First-principles data

CoCp2 adsorbed on bare Mo(110), molecular adsorbate, areal density 0.89 nm⁻²; r²SCAN+rVV10 (remark: partly dissociated, with a bond stretched by over 18%); net Bader charge on the adsorbate -1.81 e; work function change on adsorption -1.25 eV; magnitude of the adsorbate's Hirshfeld spin moment 0.00 μB
sublimation 1/2 In2(C7H13N2)2(Me)4(s) → InC9H19N2(g) (C7H13N2 has SMILES CC(C)[N-]C1=NCCC1), molecular crystal, P21/c symmetry, primitive-cell Z = 2, hypothetical structure with the Al analogue as template; r²SCAN+rVV10//rev-vdW-DF2 (remark: the same calculation in rev-vdW-DF2 missed its lab check on differences between like compounds; the real compound may be bridged, and far less volatile); static sublimation energy (no vibrations) 121.3 kJ/mol; sublimation enthalpy at 298 K (estimated as the static energy minus 2RT) 116.3 kJ/mol
(010) surface of fluorinated β-Ga2O3, 11.6 F atoms/nm², reaction Ga* + 3 F* + 3 CH3SH(g) → Ga vacancy + Ga(SCH3)3(g) + 3 HF(g) at a top Ga atom (originally bonded to 3 F and 2 O), surface unit cell of 1.37 nm²; r²SCAN+rVV10 (remark: this method missed its lab check on which materials etch; the surface is metastable, as it has a lower form); overall reaction energy per atom removed 4.50 eV
TiTaN2 in I4_1/amd, point defect Mo_{Ti}, alloy with an ordered atomic arrangement; r²SCAN; Bader charge of Mo 1.19 e; magnetic moment of Mo 0.0 μB; relaxation volume 3.1 Å³; shortest Mo-N distance 2.18 Å; shortest Mo-Ta distance 2.76 Å
MgO, H_{i}-H_{i} pair, charge +1, spin 1/2, about D2h symmetry, nucleus: Mg with 2 H at 1.91 Å and 4 O at 1.95 to 2.07 Å, 2.51 Å from the atom with the most spin, mean of 2 alike; r²SCAN on HSE06 geometries (remark: this charge is never the stable one; the isotropic part lacks core polarization); isotropic ²⁵Mg hyperfine coupling a -17.4 MHz; axial ²⁵Mg hyperfine coupling b (A∥ = a + 2b) -1.82 MHz
Al3Ta in I4/mmm, point defect Al_{i}, TiAl3 prototype, Pearson symbol tI8; PBEsol + dilute-defect thermodynamics (remark: not checked against measurements; a host atom left its site as it relaxed; may not be converged with the cell's size); effective formation energy at low temperature (stoichiometric crystal) 4.06 eV
[Ir(OH)2(H2O)4]⁺ cation in water, octahedral, S = 0; ωB97M-V/SMD//B3LYP-D4 with 12 explicit outer waters; mean total intrinsic atomic orbital charge on the outer waters 0.22 e
surface reaction CH3O* → CH3* + O* on the Ni-terminated δ-Ni2Si(100) surface (axes b < a < c); optB88-vdW//rev-vdW-DF2 (remark: the same calculation in rev-vdW-DF2 missed its lab check); activation barrier from the adsorbed reactant 1.41 eV
F-terminated wurtzite ZnO(10-10) with 11.9 F/nm², reaction Zn* + 2 F* + 2 Ga(NMe2)3(g) → Zn vacancy + Zn(NMe2)2(g) + 2 GaF(NMe2)2(g) at a top Zn atom (originally bonded to 4 F and 1 O), surface unit cell of 1.34 nm²; rev-vdW-DF2//r²SCAN+rVV10 (remark: r2SCAN+rVV10 missed its lab check on which materials etch; the last uptake includes an O atom's return to its site; the surface is metastable, as it has a lower form); overall reaction energy per atom removed 1.97 eV
Ti adatom on pristine freestanding monolayer h-BN, adsorption site, 72-atom periodic sheet; HSE06+rVV10 on r²SCAN+rVV10 geometries; highest filled level relative to the vacuum (on the atom's side) -3.48 eV; lowest empty level relative to the vacuum (on the atom's side) -1.78 eV
gaseous IrCl3(NH2)⁺, cation of: amidotrichloroiridium; ωB97M-V//ωB97X-D3(BJ); ground-state spin multiplicity 1
B-O cleavage by aqueous H2F3⁻ etchant in a B(OH)2-OSi(OH)3 cluster model of BSG (borosilicate glass), explicit solvation by 3 further H2O, 1 mol dm⁻³ etchant, by an associative mechanism; ωB97M-V/C-PCM//B3LYP-D4 (remark: this method missed its lab check; the change with temperature is unreliable); log10 of the Eyring rate per bond in s⁻¹ (80 °C, 1 mol/L of etchant) 5.0
gaseous AlMe(O2CH)⁺, singlet, cation of: (formato)(methyl)aluminium; ωB97X-D3(BJ); zero-point energy 1.659 eV
GaCl3 adsorbed on amorphous Al2O3 with 7.2 OH per nm², coverage 0.90 per nm², intact; ωB97M-V//r²SCAN+rVV10 (remark: not checked against measurements; one small patch, and a learned potential made the glass; counts from the monomer, though the vapour can be largely dimers; the surface is metastable, as it has a lower form; a bond of the surface opens); adsorption energy (negative if bound) -2.28 eV
the gas-phase dissociative electron attachment e⁻ + RhMeF → RhF + CH3⁻; r²SCAN-D4//ωB97X-D3(BJ) (remark: not checked against measurements; an electronic state is unsure); thermochemical threshold energy at 0 K 2.40 eV
CH3CH* → CH3* + CH* on Ir(211); harmonic transition-state theory on RPBE//rev-vdW-DF2; log10 of the forward rate constant in s⁻¹ (200 °C) 1.8; log10 of the forward rate constant in s⁻¹ (300 °C) 3.7; log10 of the forward rate constant in s⁻¹ (400 °C) 5.1; log10 of the backward rate constant in s⁻¹ (300 °C, per site at unit coverages) 1.9
Y-doped wurtzite Al0.83Sc0.17N with Y on 2.08% of cation sites, cell and ions relaxed to zero stress, single Al39Sc8YN48 SQS cell; r²SCAN+rVV10 (remark: the same calculation in HSE06 missed its lab check); computed band gap (counting any defect levels) 4.21 eV
CuCp adsorbed on Cu(111); rev-vdW-DF2 (remark: this method missed its lab check); formation energy (against Cu(s), CH4(g) and H2(g)) 5.83 eV
HfSi in Pnma, exchange of a host Si atom with a neighboring Si vacancy, jump vector (0.5, 0, -0.22) in fractional coordinates, jump length 3.63 Å; GGA-PBEsol (remark: not checked against measurements); energy barrier 3.47 eV
the reaction Rh(PF3)3* → Rh(PF3)2* + PF3* on Rh(111); harmonic transition-state theory on RPBE//rev-vdW-DF2 (remark: a bond is so stretched that an adsorbate may be little more than its pieces; the path may not begin at the reactant's pose; no saddle, as the path falls straight to the products); log10 of the forward rate constant in s⁻¹ (200 °C) 13.0; log10 of the forward rate constant in s⁻¹ (300 °C) 13.1; log10 of the forward rate constant in s⁻¹ (400 °C) 13.1
isolated neutral Na–Br diatomic system, lowest state found, impact parameter b = 0, vs. E_cm; scalar-relativistic Hartree-Fock (remark: not checked against measurements); distance of closest approach (at 1000 eV) 0.4606 Å; distance of closest approach (at 3000 eV) 0.3028 Å
amorphous phase of In-Ga-Zn-O with 5:1:3 cation stoichiometry, In atom (neighbours O at 2.08, 2.12, 2.14, 2.16 and 2.20 Å; nearest metal Zn at 3.10 Å; 2.26 Å from the defect) at an O vacancy (charge +1; the missing O was bonded to 1 In, 1 Ga and 1 Zn; nearest metals Ga at 1.6 Å, Zn at 1.7 Å, In at 2.3 Å, Zn at 3.4 Å and In at 3.5 Å); HSE06 on r²SCAN geometries (remark: a learned potential made the glass; it may ionize in a larger cell; this form is never the stable one in HSE06); net s spin on the atom (in its PAW sphere) -0.001 electrons; net p spin on the atom (in its PAW sphere) 0.000 electrons; net d spin on the atom (in its PAW sphere) 0.002 electrons
exchange reaction C2H6O2 + [SiO(OH)3]⁻ ⇌ H2O + [SiO(C2H5O2)(OH)2]⁻ in aq. solution, ligand, in any protonation state: ethylene glycol; ωB97M-V/SMD//B3LYP-D4 with 12 explicit outer waters (remark: not checked against measurements, and ωB97M-V/SMD's mean absolute error on binding constants is 1.8 log units); log10 of the equilibrium constant at 25 °C 0.1; standard Gibbs energy of reaction at 25 °C -0.7 kJ/mol
oxygen vacancy near the a-Al2O3/a-InGaZnO4 interface, site with 2 Ga and 1 Zn neighbors in amorphous InGaZnO4, 2.4 Å away from interface 1; TASK (remark: one site in one model; a nearby site is lower; a lower state of another sort isn't counted; not converged with the cell's size; a lower structure may be missing; the same calculation in HSE06 missed its lab check); effective correlation energy U (charge +1) -0.75 eV